Ag$_{2}$BMg$_{2}$Pt$_{4}$ [I4/mmm] by PET-OMAD-S (machine-learned potential) → shear modulus (Hill average) 33.85 GPa, Young's modulus (Hill average) 94.67 GPa, elastic constant C11 274.3 GPa, elastic constant C12 98.45 GPa, elastic constant C13 110.4 GPa, elastic constant C33 217.4 GPa